| crystal | symmetry | system | theory | remark | result |
|---|---|---|---|---|---|
| amorphous InGaZnO4 of low density (5.24 g/cm³) | - | O atom (bonded to 1 In and 2 Ga; 2.81 Å from the defect) at an O vacancy holding one H (charge -1; as H on metal; the missing O was bonded to 2 Ga and 1 Zn; nearest metals Ga at 1.8 Å, Ga at 1.9 Å, Zn at 2.4 Å, Zn at 3.1 Å and Zn at 3.3 Å) | HSE06 on r2SCAN geometries | such values missed their lab check; a learned potential made the glass; metals trap two of the electrons, and in HSE06 such forms are almost never as stable as charge +1 | quadrupole coupling C_Q of ¹⁷O 7.14 MHz |
| Mo(110) surface alloy with 25 at.% Pd in the outermost layer | - | - | RPBE | the added element's arrangement is assumed | work function 4.40 eV |
| free pair of neutral beryllium and boron atoms | - | lowest electronic state found, the interaction energy over the bare nuclei's repulsion | scalar-relativistic r2SCAN | not checked against measurements | screening function (0.25 Å apart) 0.333; screening function (0.3 Å apart) 0.272; screening function (0.35 Å apart) 0.222; screening function (0.4 Å apart) 0.183; screening function (0.45 Å apart) 0.153; screening function (0.5 Å apart) 0.130 |
| amorphous indium gallium zinc oxide with an atomic ratio of In:Ga:Zn = 1:2:1 | - | O atom (bonded to 2 In and 1 Ga; 3.18 Å from the defect) at interstitial H (charge -1; as H on metal; nearest metals Ga at 1.7 Å, In at 2.1 Å, In at 2.4 Å, Zn at 2.8 Å and In at 3.0 Å) | HSE06 on r2SCAN geometries | such values missed their lab check; a learned potential made the glass; usually not the lowest form at this charge; includes a lasting rearrangement of the glass | quadrupole coupling C_Q of ¹⁷O 5.30 MHz |
| gas-phase reaction Ca(NEt2)2 → Ca(NHEt)(NEt2) + C2H4 | - | - | PBE0-D3(BJ) | not checked against measurements | reaction enthalpy at 298 K 99.7 kJ/mol; reaction entropy at 298 K and 1 bar 170 J/(mol K) |
| Si | - | nearest-neighbor O_i–V_Si pair, charge -1, spin 1/2, about C2v symmetry | DD-PBE0 on HSE06 geometries | - | net spin on all the O atoms 0.02 electrons; net spin on all the Si atoms 0.98 electrons |
| gaseous BN | - | name: boron mononitride | r2SCAN-D4//ωB97X-D3(BJ) | the singlet is spin-contaminated, so the true gap is probably about twice this | electronic energy of the singlet relative to the triplet 0.15 eV |
| YAl3 | P63/mmc | V_Al defect | DFT-r2SCAN | this method missed its lab check on diffusion in compounds | migration barrier (in the basal plane) 2.10 eV; activation energy of diffusion, formation plus migration (in the basal plane, stoichiometric crystal at 300 °C) 3.73 eV; migration barrier (along c) 0.90 eV; activation energy of diffusion, formation plus migration (along c, stoichiometric crystal at 300 °C) 2.53 eV |
| vacancy of S beside a vacancy of S across the layer in free-standing monolayer GeS (puckered) | - | - | r2SCAN+rVV10+SOC | such values missed their lab check | transition level above valence band (+1/0) 0.17 eV; transition level below conduction band (+1/0) 1.79 eV; transition level relative to the vacuum level (+1/0) -5.17 eV; transition level above valence band (0/-1) 1.54 eV; transition level below conduction band (0/-1) 0.42 eV; transition level relative to the vacuum level (0/-1) -3.80 eV |
| β-Si3N4 | P63/m | Au_Si defect, net spin 0 μB at charge -1 and 1 μB at charge -2, in a metastable form at charge -2 | r2SCAN + one-dimensional multiphonon theory with HSE06 coupling | the spin is unsure; other routes probably dominate; such values missed their lab check badly, and real capture can be far faster | direct multiphonon capture cross-section at 300 K (hole capture at charge -2) 3.2e-19 cm² |
| gas-phase reaction Si(CH3)3(N(CH3)2) + HOSiH2OSiH2OH → Si(CH3)3(OSiH2OSiH2OH) + HN(CH3)2 | - | path: proton relay through the neighboring OH; second reactant: a molecular model of a pair of neighbouring silanols; surface modeled: silica | PBE0-D3(BJ) on a saddle from the learned potential OrbMol-v2 | not checked against measurements; DFT didn't confirm this saddle; the direct proton transfer may be lower | transition-state electronic energy relative to the separated reactants (singlet path) 16.1 kJ/mol |
| am-In2O3 | - | In atom (bonded to 6 O; 2.84 Å from the defect) at interstitial H (charge -1; as a hydroxyl; nearest metals In at 2.6 Å, In at 2.7 Å, In at 2.8 Å, In at 2.8 Å and In at 3.1 Å) | LAK on r2SCAN geometries | such values missed their lab check, which had only other elements; a learned potential made the glass; it may ionize in a larger cell; metals trap two of the electrons, and in HSE06 such forms are almost never as stable as charge +1; includes a lasting rearrangement of the glass | quadrupole coupling C_Q of ¹¹⁵In -185 MHz |
| MoP | P-6m2 | isolated [2-1-10] wire in vacuum, 1.21 nm in diameter,, 26 atoms per repeat, as Mo13P13 | RPBE on rescaled r2SCAN geometries | this method missed its lab check on elements' work functions | work function 4.33 eV |
| fluorinated β-Ga2O3(010), with 11.6 F per nm² | - | reaction GaBr* + 2 F* → Ga vacancy + GaF2Br(g) at a top Ga atom (originally bonded to 3 F and 2 O), 1.37 nm² cell | HSE06-D3(BJ)//r2SCAN+rVV10 | not checked against measurements; the surface is metastable, as it has a lower form | desorption energy of the etch product 4.51 eV |
| CH3N* → CH2N* + H* on the Mo/Si-terminated (110) surface of tetragonal MoSi2 | - | - | harmonic transition-state theory on r2SCAN+rVV10//rev-vdW-DF2 | the same calculation in rev-vdW-DF2 missed its lab check on barriers | log10 of the forward rate constant in s⁻¹ (200 °C) 4.6; log10 of the forward rate constant in s⁻¹ (300 °C) 5.9; log10 of the forward rate constant in s⁻¹ (400 °C) 6.8; log10 of the backward rate constant in s⁻¹ (300 °C, per site at unit coverages) 9.1 |
| layer-ordered wurtzite ZnO with Mg on 25% of cation sites, filling one basal plane after the next adjacent one | - | stress-free, Zn36Mg12O48 cell | DFT-PBEsol | not checked against measurements | longitudinal sound speed along c at open circuit 6.60 km/s |
| the reaction Ru(CH2CHCHCH2)* → Ru(CH2CHCHCH)* + H* on Ru(0001) | - | - | harmonic transition-state theory on optB88-vdW//rev-vdW-DF2 | the same calculation in rev-vdW-DF2 missed its lab check on barriers | log10 of the forward rate constant in s⁻¹ (200 °C) 10.1; log10 of the forward rate constant in s⁻¹ (300 °C) 10.6; log10 of the forward rate constant in s⁻¹ (400 °C) 11.0; log10 of the backward rate constant in s⁻¹ (300 °C, per site at unit coverages) 7.7 |
| otherwise hydrogen-terminated 4H-SiC(000-1) surface with steps one bilayer high | - | reaction H2(g) + Cl* → H* + HCl(g) (exchange with a surface group; the two bonds swap partners) at a surface Si atom at a step's edge, a neighbouring Si bears H, 2.62 nm² cell | ωB97M-V//r2SCAN+rVV10 with a CCSD(T) cluster correction | not checked against measurements | adsorption energy before reaction (negative if bound) -0.05 eV; reaction energy (from the separated reactants to the separated products) 0.97 eV; reaction energy (from the separated reactants to the adsorbed products, before desorption) 0.74 eV; desorption energy of the gaseous product 0.23 eV |
| Si0.5Ge0.5(100)-(2×1), with one H on each dimer atom | - | etch step (*GeH)(*Si)2Si(OH) + H2O(g) → (*Si)2Si(OH)2 + *GeH2 (H2O breaking the Si-Ge dimer bond), at the Si that starts bonded to O at 1.66, Si at 2.35, Si at 2.36 and Ge at 2.47 Å, whose 2.47 Å bond breaks, 1.22 nm² cell | HSE06-D3(BJ)//r2SCAN+rVV10 | not checked against measurements; one random arrangement of the alloy | adsorption energy before reaction (negative if bound) -0.42 eV; reaction energy (from the separated reactants to the product) -0.89 eV |
| gas-phase dissociative electron attachment e⁻ + SiF2(NEtMe) → SiF2⁻ + NEtMe | - | - | ωB97M-V//ωB97X-D3(BJ) | not checked against measurements | thermochemical threshold energy at 0 K 1.62 eV |
| a-InGaO (In:Ga = 1:5) | - | In atom (neighbours O at 2.13, 2.13, 2.18, 2.20, 2.21 and 2.64 Å; nearest metal Ga at 3.04 Å), defect-free, quenched sample 2 | DFT-r2SCAN | not checked against measurements; a learned potential made the glass | initial-state In 1s binding-energy shift (relative to its element's mean in the defect-free film) 0.40 eV |
| hafnium at an interstitial site near the junction of monoclinic-phase HfO2(001) and amorphous SiO2 | - | 1.1 Å into the amorphous SiO2 from interface 2, bonded to 5 O at charge +4, bonded to 6 O at charge -2 | HISS | one site in one model; a metastable level in HSE06; includes a wider rearrangement of the stack; the defect moves or rebonds away from this site; not converged with the cell's size; the same calculation in HSE06 missed its lab check | transition level above valence band of monoclinic HfO2 (+4/+3) 4.48 eV |
| an isolated pair of neutral Be and Ge atoms | - | lowest electronic state found, relative to the separate atoms | scalar-relativistic MP2 | not checked against measurements; less sure, as one determinant describes the pair poorly | interaction energy (2 Å apart) -0.943 eV |
| amorphous Al2O3 with 7.2 OH per nm² | - | reaction [C6H13S]* + MoCl5 → Cl* + [C6H13S]MoCl4 at a full inhibitor layer of hexanethiol (bound by HexSH + OH* → C6H13S* + H2O; 4.5 per nm²), 1.11 nm² cell, gas at 10 Pa | transition-state theory on r2SCAN+rVV10 | not checked against measurements; from a constrained structure, not a true saddle; one patch of a glass that a learned potential made; the separated products may be too high; the slab has a lower form; the top may be a constrained point on the way into the layer; with estimated vibrations | log10 of the net rate per site in s⁻¹, ignoring competing reactions (250 °C) -5.1; log10 of the net rate per site in s⁻¹, ignoring competing reactions (400 °C) -4.5; log10 of the net rate per site in s⁻¹, ignoring competing reactions (550 °C) -4.1 |